{"formula": "wurtzite ZnO", "sg": "P63mc", "case": "C on O's site, neutral, 2 unpaired electrons", "xc": "r2SCAN meta-GGA", "d(C–Zn) for the 2 closest Zn atoms [angstrom]": 1.99, "stretching force constant between carbon and each of its 2 nearest zinc atoms [eV/Å²]": 5.7, "distance from C to each of its 3rd to 4th closest Zn neighbors [angstrom]": 2.01, "C–Zn bond-stretching force constant k (3rd–4th closest Zn atoms) [eV/Å²]": 4.9}